According to r2SCAN, corundum-type vanadium(III) oxide (uniaxial strain ∥ [0001]: +2.4%) has a mean lateral strain ε_lat of -0.843 %.